First-principles data

Compound  Space group  System  Theory  Result
O-doped Σ3 (112)[1-10] symmetric tilt grain boundary of fcc Al  -  interstitial, 2.56 solute atoms/nm²  r²SCAN  closest O-Al approach 1.85 Å; segregation-induced normal expansion of the grain boundary, relative to the undecorated boundary 0.07 Å
NiAl  Pm-3m  Si-O pair (Si on Al's site and O off-centre on a vacant Ni site), CsCl type structure, 108-site supercell, 3.29 Å apart, on lattice sites 2.48 Å apart, sharing no host neighbours, O beside 4 Al and 1 Ni  r²SCAN  d<sub>min</sub>(O-Al) 1.96 Å; displacement of O from the ideal lattice site 1.16 Å